DFT results

Task: estimate the rev-vdW-DF2 result for CH2C(NH)NH2 on the Ni/Si-terminated (111) surface of NiSi.
Answer: minimum bond length from adsorbed-species carbon to surface silicon 2.00 Å, minimum bond length from adsorbed-species nitrogen to surface silicon 1.85 Å, carbon–hydrogen bond length in the adsorbate 1.10 Å, C–C bond length in the adsorbate 1.47 Å, carbon–nitrogen bond length in the adsorbate 1.34 Å and maximum N-H bond length within the adsorbate 1.03 Å

Q: What does rev-vdW-DF2 give for CHC(CH)NCH adsorbate on CoSi2(111), Si-terminated?
A: The minimum bond length from adsorbed-species carbon to surface silicon is 1.84 Å, the minimum bond length from adsorbed-species carbon to surface cobalt is 2.06 Å, the maximum C-H bond length within the adsorbate is 1.10 Å, the maximum C-N bond length within the adsorbate is 1.35 Å and the maximum C-C bond length within the adsorbate is 1.49 Å.